{"compound": "the transition state of the gas-phase silylation Nb(CH3)3Cl2 + Si2H6 → Nb(SiH3)(CH3)3Cl + SiH3Cl", "system": "singlet path", "method": "ωB97X-D3(BJ)", "breaking niobium–chlorine bond distance [angstrom]": 2.65, "Mayer bond order for the Nb-Cl bond being cleaved": 0.49, "breaking Si–Si bond length [angstrom]": 2.48, "Mayer bond index of the cleaving Si–Si bond": 0.61, "r(Nb–Si) for the bond being formed [angstrom]": 2.88, "Mayer bond order of the developing niobium–silicon bond": 0.46}
{"compound": "gaseous NbCl4", "method": "PBE0-D3(BJ)", "Nb-Cl internuclear separation (center-ligand) [angstrom]": 2.266, "IAO partial charge of the central Nb atom [e]": 1.18, "q(Nb) of the central atom from Bader analysis [e]": 2.12}
{"compound": "exchange reaction NbBr₅(g) + Al(CH₃)₂Cl(g) → NbBr₄Cl(g) + Al(CH₃)₂Br(g)", "method": "ωB97X-D3(BJ)", "Nb-Cl distance (new bond, first product) [angstrom]": 2.30, "Mayer bond order of the new Nb-Cl bond in the first product": 1.14, "Nb Hirshfeld charge (first product) [e]": 0.63, "Al-Br distance (new bond, second product) [angstrom]": 2.27, "Al-Br Mayer BO (bond formed, product 2)": 1.12, "Hirshfeld charge at the Al center of the second product [e]": 0.55}
{"compound": "exchange reaction NbCl₅(g) + Al(CH₃)₃(g) → Nb(CH₃)Cl₄(g) + Al(CH₃)₂Cl(g)", "method": "ωB97X-D3(BJ)", "d(Nb-Cl) for the reacting bond of reactant 1 [angstrom]": 2.30, "BO_Mayer(Nb–Cl) of the reacting bond in reactant 1": 1.13, "Hirshfeld partial charge on the Nb atom of the first reactant [e]": 0.74, "length of the reacting Al–C bond in the second reactant [angstrom]": 1.96, "Al–C Mayer bond order in the second reactant (reacting bond)": 1.05, "Hirshfeld charge at the Al center of the second reactant [e]": 0.59}
{"compound": "transition state for the gas-phase ligand-exchange reaction NbCl₅ + AlH₃ → NbHCl₄ + AlH₂Cl", "system": "spin multiplicity 1, reaction step 2/2", "method": "ωB97X-D3(BJ)", "length of the Nb–Cl bond that is cleaved in the reaction [angstrom]": 2.65, "MBO(Nb–Cl) for the bond broken during the reaction": 0.50, "length of the Al–H bond that is cleaved in the reaction [angstrom]": 1.89, "MBO(Al–H) for the bond broken during the reaction": 0.22, "r(Nb–H) for the bond made in the reaction [angstrom]": 1.76, "Mayer bond order of the new Nb–H bond made by the reaction": 0.71}
{"compound": "product complex for the gas-phase ligand-exchange reaction NbCl₅ + Al(C₂H₅)₃ → Nb(C₂H₅)Cl₄ + Al(C₂H₅)₂Cl", "system": "multiplicity: singlet", "method": "ωB97X-D3(BJ)", "length of the Nb–Cl bond that is cleaved in the reaction [angstrom]": 2.60, "MBO(Nb–Cl) for the bond broken during the reaction": 0.58, "length of the Al–C bond that is cleaved in the reaction [angstrom]": 3.59, "MBO(Al–C) for the bond broken during the reaction": 0.00, "r(Nb–C) for the bond made in the reaction [angstrom]": 2.14, "Mayer bond order of the new Nb–C bond made by the reaction": 1.12}
{"compound": "gaseous NbCl3⁻", "system": "quartet, anion of: niobium trichloride", "method": "ωB97X-D3(BJ)", "Nb(center)–Cl(ligand) distance [angstrom]": 2.392, "bond angle ∠(Cl–Nb–Cl) [deg]": 120}
{"compound": "gaseous NbCl", "system": "name: niobium monochloride", "method": "ωB97X-D3(BJ)", "Nb–Cl distance [angstrom]": 2.298}
{"compound": "gas-phase NbCl₅ + CH₃ abstraction product complex before separation into NbCl₄ and CH₃Cl", "system": "doublet spin state", "method": "ωB97X-D3(BJ)", "length of the Nb–Cl bond that is cleaved in the reaction [angstrom]": 2.75, "MBO(Nb–Cl) for the bond broken during the reaction": 0.33, "r(C–Cl) for the bond made in the reaction [angstrom]": 1.78, "Mayer bond order of the new C–Cl bond made by the reaction": 0.92}
{"compound": "exchange reaction NbI₅(g) + AlCl₃(g) → NbClI₄(g) + AlCl₂I(g)", "method": "ωB97X-D3(BJ)", "Nb-Cl distance (new bond, first product) [angstrom]": 2.30, "Mayer bond order of the new Nb-Cl bond in the first product": 1.17, "Nb Hirshfeld charge (first product) [e]": 0.51}
{"compound": "gaseous NbCl2", "method": "PBE0-D3(BJ)", "Nb-Cl internuclear separation (center-ligand) [angstrom]": 2.291, "IAO partial charge of the central Nb atom [e]": 0.77, "q(Nb) of the central atom from Bader analysis [e]": 1.26}